Computed values

Crystal	Symmetry	System	Functional	Remark	Hole mass (harmonic mean over directions) [m_e]
BaSrTi$_2$O$_6$	P4mm	1 + 1 superlattice	DFT (PBE)	doubtful	1.284
Zn2SSe	P-4m2	-	DFT (PBEsol)	-	0.282
HfSnS2Se2	P3m1	-	DFT (LDA)	-	0.567
LaAgO2	R-3m	-	DFT (PBE)	doubtful	1.322
CeHfO4	P4/nmm	2 + 2 superlattice	DFT (PBE)	-	0.901
La$_2$ScAlO$_6$	P4/mmm	1 + 1 superlattice	DFT (PBE)	-	0.767
SiGeN$_2$O	Cm	1 + 1 superlattice	DFT (PBE)	doubtful	2.950
CsCdBr3	P63/mmc	-	LAK	doubtful	1.073
Sb2FeGaO6	R3	-	DFT (PBE)	not the ground state; doubtful	1.940
Al$_3$PAs$_2$	I$\bar{4}$m2	-	PBE+D3	-	0.266
NaAgCl$_2$	P4/mmm	3 + 3 superlattice	DFT (PBEsol)	-	0.751
HfSiO$_4$	Cmmm	-	AM05	-	1.673